At the r2SCAN+rVV10 level, YCCl (C2/m) shows a ΔH$_f$ of -1.54 eV/atom.